HSE run on Ni6SiS2 in I4mm finished: calculated bandgap = 0.0 eV
r²SCAN run on GdYPt4Sn2 in P-6m2 finished: density of states at the Fermi level with spin-orbit coupling = 0.44 per eV per atom
HSE run on AgAlSiO4 in R3c finished: calculated bandgap = 4.2 eV
r2SCAN+rVV10 shifted to the HSE06 gap run on C12H10BrN3O2S in P-1 finished: long-wavelength limit of the optical refractive index n∞ = 1.95, optical permittivity ε_opt = 3.80, refractive index at a wavelength of 589 nm = 2.13, long-wavelength birefringence = 0.692, birefringence (λ = 589 nm) = 1.016, direct absorption onset at α = 1 μm⁻¹ = 2.76 eV
r2SCAN+rVV10 run on Na2PbHgCl6 in R3 finished: avg. Bader charge (Na) = 0.88 e, avg. Bader charge (Pb) = 1.34 e, avg. Bader charge (Hg) = 0.98 e, avg. Bader charge (Cl) = -0.68 e
r²SCAN run on VMnNi6 in P4/mmm finished: V magnetic moment = -0.17 Bohr magnetons, Mn magnetic moment = 3.71 Bohr magnetons
r2SCAN+rVV10 run on Zr3TeI7 in P3m1 finished: magnetization = 0.089 T
r²SCAN run on Ca5AsN5 in Pbcm finished: m*h,a = 2.2 m_e, hole effective mass along the c axis = 2.6 m_e, effective hole mass parallel to b = 4.9 m_e
HSE run on SrPdTe in P63/mmc finished: calculated smallest direct band-gap energy Eg,dir = 0.49 eV, calculated Eg^SOC = 0.38 eV, calculated SOC-corrected minimum direct gap = 0.38 eV
r²SCAN run on ZrNbGa in P4/nmm (remark: elastically unstable) finished: D_calc = 7.42 g/cc
r2SCAN+U run on CuNpF6 in P-1 finished: minimum Cu–F interatomic distance = 1.92 Å, minimum Np–F interatomic distance = 2.12 Å
r²SCAN run on AcMgZn2In in I-4m2 finished: V/N = 24 Å3/atom